Computed values

zinc blende Ge0.5Si0.5, substitutional Hf impurity at the Ge site (Hf_Ge), ordered model, neutral, Hf relaxed off the site; r2SCAN + T-matrix and Boltzmann transport (remark: this method missed its lab check; rough, as it's largely extrapolated to long waves; the real, disordered material conducts heat much less well); phonon thermal conductivity at 300 K and a defect density of 1 × 10²¹ cm⁻³ 9.27 W m-1 K-1
a-Si3N4 with 4.3 NH2/nm² and 4.3 NH/nm², reaction N-H* + MoO2Cl2 → N-MoO2Cl* + HCl at a full inhibitor layer of butyltrihydroxysilane (bound by Si(nBu)(OH)3 + NH2* → SiC4H11O3* + NH3; 3.4 per nm²), less one molecule per cell,, 1.16 nm² cell; rev-vdW-DF2//r2SCAN+rVV10 (remark: not checked against measurements; its edge-sharing tetrahedra may be unusually reactive; one patch of a glass that a learned potential made; the reference layer relaxed to a lower form; the separated products may be too high; the slab has a lower form); energy of the separated products relative to the separated reactants 0.06 eV